Calculated properties

Ca3(PO4)2 (space group R-3m, no. 166), F(O) center, 6c (0, 0, 0.32); HSE06; (1+/1-) thermodynamic transition level above the valence band edge 5.05 eV; (1+/1-) thermodynamic transition level below the conduction band edge 2.43 eV